First-principles data

At the MACE-MPA-0 (machine-learned potential) level, HfZr5VSb2 [Amm2] shows a polycrystalline transverse sound velocity of 2.488 km s⁻¹ and a Θ_D (elastic) of 296.9 K.

At the EAM (force field) level, Co4Fe4PdPt3Ni4 [C2/m] shows a polycrystalline transverse sound velocity of 2.131 km s⁻¹ and a Θ_D (elastic) of 313.2 K.